germanium, point defect Fᵢ, defect charge of -1 by HSE06 -> diagonal element of the isotropic on-site force-constant matrix of F 2.7 eV/Å²
boron nitride [F4̄3m], point defect F_{N}, zero net charge by PBEsol (remark: from a small supercell, whose images affect the defect strongly; rough, as a distortion around the defect is nearly unstable) -> on-site IFC of F (softest axis) 3.4 eV/Å², on-site force constant of F along the intermediate principal axis 4.0 eV/Å², F self-force constant along the stiffest principal axis 4.0 eV/Å²
cubic boron monoarsenide, point defect F_{As}, defect charge -1, 1 unpaired spin, with off-site relaxation of F by PBEsol -> on-site IFC of F (softest axis) 2.6 eV/Å², on-site force constant of F along the intermediate principal axis 2.9 eV/Å², F self-force constant along the stiffest principal axis 26.0 eV/Å²
elemental silicon, point defect F_{Si}, q = 0, S = 1/2, F displaced from the lattice site, akin to an interstitial–vacancy complex by HSE06 (remark: rough, as its spin state depends on the k-points; rough, as an atom is too loosely held to be harmonic) -> on-site IFC of F (softest axis) 1.2 eV/Å², on-site force constant of F along the intermediate principal axis 1.8 eV/Å², F self-force constant along the stiffest principal axis 25.6 eV/Å²
4H-SiC [P63mc], F on C's site, 4H polytype, hexagonal (h) C site, charge +1, F relaxed off the site by PBEsol (remark: from a small supercell, whose images affect the defect strongly; rough, as an atom is too loosely held to be harmonic) -> on-site IFC of F (softest axis) 1.6 eV/Å², on-site force constant of F along the intermediate principal axis 5.8 eV/Å², F self-force constant along the stiffest principal axis 9.7 eV/Å²
gallium mononitride, point defect F_{N}, defect charge of +2 by PBEsol -> on-site IFC of F (softest axis) 3.5 eV/Å², on-site force constant of F along the intermediate principal axis 3.6 eV/Å², F self-force constant along the stiffest principal axis 3.6 eV/Å²
monoclinic hafnium(IV) oxide [P2₁/c], point defect F_{O}, threefold-coordinated O site, +1 charge state by HSE06 -> on-site IFC of F (softest axis) 3.2 eV/Å², on-site force constant of F along the intermediate principal axis 8.8 eV/Å², F self-force constant along the stiffest principal axis 15.7 eV/Å²
indium monoarsenide, point defect Fᵢ, defect charge of -1 by r2SCAN (remark: the host's gap nearly or wholly closes in this functional) -> diagonal element of the isotropic on-site force-constant matrix of F 3.2 eV/Å²
aluminium arsenide, point defect F_{As}, q = +2, F displaced from the lattice site after relaxation by HSE06 -> on-site IFC of F (softest axis) 2.8 eV/Å², on-site force constant of F along the intermediate principal axis 3.7 eV/Å², F self-force constant along the stiffest principal axis 5.9 eV/Å²
α-aluminum(III) oxide [R3̄c], point defect F_{O}, relaxed off-site F, interstitial–vacancy-like configuration, defect charge -1 by PBEsol -> on-site IFC of F (softest axis) 7.5 eV/Å², on-site force constant of F along the intermediate principal axis 9.1 eV/Å², F self-force constant along the stiffest principal axis 18.9 eV/Å²
zinc-blende boron monophosphide, point defect F_{P}, charge state 0, optimized geometry with off-center F by PBEsol (remark: from a small supercell, whose images affect the defect strongly) -> on-site IFC of F (softest axis) 2.9 eV/Å², on-site force constant of F along the intermediate principal axis 2.9 eV/Å², F self-force constant along the stiffest principal axis 16.8 eV/Å²
IGZO [R3m], point defect F_{O}, ordered model, O site coordinated by 1 Ga and 3 Zn, charge state +1 by r2SCAN -> on-site IFC of F (softest axis) 3.5 eV/Å², on-site force constant of F along the intermediate principal axis 5.8 eV/Å², F self-force constant along the stiffest principal axis 5.8 eV/Å²
gallium monophosphide, point defect Fᵢ, defect charge of -1 by r2SCAN -> diagonal element of the isotropic on-site force-constant matrix of F 4.6 eV/Å²
monoclinic gallium sesquioxide, point defect Fᵢ, defect charge of -1 by PBEsol -> on-site IFC of F (softest axis) 6.8 eV/Å², on-site force constant of F along the intermediate principal axis 12.1 eV/Å², F self-force constant along the stiffest principal axis 14.1 eV/Å²